Calculated properties

compound  theory  remark  reaction energy at infinite separation of the adsorbed species [eV]
cleavage of hydrogen from surface-bound CH2NH2, with CH2NH and H both staying adsorbed, on CoSi2(111) terminated by silicon  rev-vdW-DF2  not checked against measurements  -0.36